Task: estimate the HSE result for a neutral Fe vacancy in FeIrO4 (I41md) (24-atom cell) (remark: doubtful: a label or description may not fit the structure that was computed).
Answer: total magnetic moment per cell 2 μB and largest atomic spin magnetic moment 2.110 μB

Task: estimate the r²SCAN result for Bi on the S site (BiS) in Cd3STe2 (P3m1) (1 out of 4).
Answer: total magnetic moment per cell 1 μB and largest atomic spin magnetic moment 0.307 μB

Task: estimate the GAM result for Pb on the Au site (PbAu) (site 2 of 3) in ScAu3O6 (P-1) (4.76% Pb substitution).
Answer: total magnetic moment per cell 1 μB and largest atomic spin magnetic moment 0.202 μB

Task: estimate the GGA-PBEsol result for Ni substituting for Li (site 1 of 2) in Li2PbGeCl6 (R3) (1 in 6).
Answer: total magnetic moment per cell 1 μB and largest atomic spin magnetic moment 0.922 μB